DFT results

r2SCAN predicts that the (10$\bar{1}$1) surface plane of intermetallic YCo$_{3}$ in R$\bar{3}$m, rhombohedral (Co termination above Y) has a work function of 3.21 eV.
r2SCAN predicts that a random alloy of W0.5V0.5 in Im-3m has a mean nearest-neighbour W–W distance of 2.69 Å, a mean first-shell distance R for W–V pairs of 2.66 Å and a mean nearest-neighbour V–V distance of 2.65 Å.
r2SCAN with HSE06 band edges gives a vacancy on the Ge sublattice (VGe) in BaGe$_{2}$O$_{5}$ in Cmce, orthorhombic (Wyckoff site 8f, x = 0, y = -0.0, z = 0.36) a no. of unpaired e⁻ (charge +2) of 0.00, a no. of unpaired e⁻ (charge +1) of 1, a no. of unpaired e⁻ (charge 0) of 0.00, a no. of unpaired e⁻ (charge -1) of 1, a no. of unpaired e⁻ (charge -2) of 0.00 and a no. of unpaired e⁻ (charge -3) of 1.
HSE06 predicts that a native O interstitial (O$_\text{i}$) in scandium tungsten oxide Sc$_{6}$WO$_{12}$ in R$\bar{3}$, rhombohedral has a (+2/+1) level relative to the valence band maximum of 0.18 eV, a (+2/+1) level's depth below the conduction band minimum of 4.48 eV, a (+1/0) level relative to the valence band maximum of 0.96 eV, a donor ionization energy (+1/0) of 3.70 eV, a (0/−2) level relative to the valence band maximum of 2.14 eV and a (0/−2) level's depth below the conduction band minimum of 2.52 eV.
r2SCAN with HSE06 band edges gives substitutional Sm on the Mg site in trigonal Mg2SiO4 in P-3m1 (on the 1a site, fractional coordinates 0, 0, 0) (remark: further charges may be stable) a N$_{unpaired}$ (excluding 4f, q = +1) of 0.00 and a N$_{unpaired}$ (excluding 4f, q = 0) of 1.
r2SCAN with HSE06 band edges gives a vacancy on the Ca sublattice (VCa) in calcium aluminum oxide Ca$_{2}$Al$_{2}$O$_{5}$ in Ima2, orthorhombic (remark: further charges may be stable) a ZPL (e⁻ capture at q = -1) of 3.87 eV, a Franck-Condon shift d$_{FC}$ for capture of an electron by a center of charge -1 of 1.14 eV, a mean energy of the phonons coupled to electron capture by a center of charge -1 of 67 meV, a HR factor S, lower limit (e⁻ capture, charge state -1) of 16.9, a classical ΔE$_{b}$ for nonradiative electron capture at charge -1 of 1.64 eV and a PL peak position for radiative electron capture by the -1 charge state of 2.73 eV.
r2SCAN gives the (1 0 0) surface plane of half-Heusler ErPtBi (Pt termination above ErBi and, on the other side, ErBi termination above Pt) a mean E$_{surf}$ of 1.25 J/m2 and a mean direction-averaged surface stress (tensile positive) of 0.2 N/m.
r2SCAN+rVV10 gives SiP in C2/m, monoclinic a layer height h from lowest to highest nucleus of 4.69 Å, a d$_{interlayer}$ (bulk) of 6.88 Å and a closest interlayer contact distance of 3.67 Å.